Simulation summary

La2AlGe3 (space group Imm2) by r2SCAN -> calculated band gap 0.0 eV
BaAg2ZnF8 (space group P-1) by r2SCAN -> elastic constant (C44) 20.4 GPa, elastic constant (C55) 19.8 GPa, elastic constant (C66) 40.7 GPa, elastic constant (C14) -3.6 GPa, elastic constant (C15) -7.5 GPa, elastic constant (C16) -12.3 GPa
Ca2Zn3Ga (space group Fmmm) by r2SCAN -> formation energy -0.4 eV per atom
Rh2ZnAl (space group P4/mmm) by r2SCAN -> formation energy -0.9 eV per atom
Fe3NiAl4 (space group P4/mmm) by r2SCAN -> states at the Fermi level 0.30 per eV per atom
ZrAg2 (space group P6/mmm) by r2SCAN -> field gradient Vzz (Zr) 5.73 ×10²¹ V/m², field gradient's asymmetry (Zr) 0.00, quadrupole coupling size (Zr) 24.4 MHz, highest NQR line (Zr) 7.31 MHz, field gradient Vzz (Ag) 7.69 ×10²¹ V/m², field gradient's asymmetry (Ag) 0.00
lithium metaarsenate (space group C2/c) by r2SCAN -> electron mass (at 6° from c) 0.47 m_e, electron mass (along b) 0.62 m_e, electron mass (at 6° from the normal to the bc plane) 0.66 m_e
Zr2MnSi2 (space group C2/m) by r2SCAN -> formation energy -0.8 eV per atom
Zr5Zn3 (space group P4/mmm) by r2SCAN -> states at the Fermi level per eV per atom of its element (Zr 4d) 0.89, states at the Fermi level per eV per atom of its element (Zn 3d) 0.013
Sc2MnNi9 (space group P4/mmm) by r2SCAN -> states at the Fermi level per eV per atom of its element (Sc 3d) 0.18, states at the Fermi level per eV per atom of its element (Mn 3d) 0.26, states at the Fermi level per eV per atom of its element (Ni 3d) 0.59
ScMgZn (space group P63/mmc) by r2SCAN -> field gradient Vzz (Sc) -0.58 ×10²¹ V/m², field gradient's asymmetry (Sc) 0.00, quadrupole coupling size (Sc) 3.11 MHz, highest NQR line (Sc) 0.665 MHz, field gradient Vzz (Mg) 0.06 ×10²¹ V/m², field gradient's asymmetry (Mg) 0.00
TiV2MoO6 (space group R3) by r²SCAN+U -> shear modulus 50.3 GPa, Young's modulus 139 GPa, Poisson ratio 0.39, density 5.28 g/cm³, hydrostatic bulk modulus 203 GPa, universal anisotropy index 3.1
Rb2KNpO5 (space group Immm) by r2SCAN -> electron density of states mass 39 m_e, effective density of conduction states at 300 K 6.2e+21 per cm³, distance to the next conduction band 0.63 eV, hole mass 3.7 m_e, hole density of states mass 5.8 m_e, effective density of valence states at 300 K 3.5e+20 per cm³
ScWFe4 (space group F-43m) by r2SCAN (remark: metallic, and in good metals electrons carry most of the heat) -> bulk over shear modulus 1.80, longitudinal sound speed 5.54 km/s, transverse sound speed 3.13 km/s, mean sound speed 3.48 km/s, Debye temperature 435 K, minimum lattice thermal conductivity 1.2 W/(m K)
KPuO(AsO4) (space group C2/c) by r²SCAN+U -> sizes of spin moments (with spin-orbit coupling, Pu) 3.30 μB, net spin moment (with spin-orbit coupling) 3.85 μB per formula unit
LiYb(CN2)2 (space group Pbcn) by r2SCAN -> sizes of spin moments (with spin-orbit coupling, Yb) 0.77 μB, net spin moment (with spin-orbit coupling) 0.91 μB per formula unit
ScNiRuP2 (space group I-4m2) by r2SCAN -> interband ε2 (0.5 eV) 48, interband ε2 (0.75 eV) 39, interband ε2 (1 eV) 37, interband ε2 (1.25 eV) 31, interband ε2 (1.5 eV) 23, interband ε2 (2 eV) 18
K3NaPt2O6 (space group C2/m) by r2SCAN -> energy above hull 15 meV/atom, cohesive energy 3.91 eV/atom, density 6.58 g/cm³, formation energy with spin-orbit coupling -1.260 eV/atom
Bi3GaO6 (space group Cmc21) by GW (G0W0 from r²SCAN) -> calculated band gap 3.9 eV
Fe4ZnC (space group C2/c) by r2SCAN -> resistivity times mean free path along worst axis 17.2 ×10⁻¹⁶ Ω m², spin polarisation of current 40 %
KCu2OsBr8 (space group P-1) by r²SCAN+rVV10 shifted to the HSE06 gap -> refractive index at 589 nm (at 44° from a) 1.45, refractive index at 589 nm (at 46° from a) 1.87, refractive index at 589 nm (at 24° from b) 2.26
Sc2ZrF11 (space group Ibam) by r2SCAN -> volume 13 Å³ per atom
MnTiNbSe4 (space group P1) by r2SCAN -> density 5.89 g/cm³
LaNiO3 (space group Pm-3m) by HSE06 -> calculated band gap 0.0 eV; vs expt.: LaNiO3 (phase not stated): band gap = 0 eV (metallic, no gap)